First-principles data

Ca2WO5 (C2/c) by SOGGA (remark: doubtful: it includes the strain energy of another functional's geometry) => ΔHf -2.72 eV per atom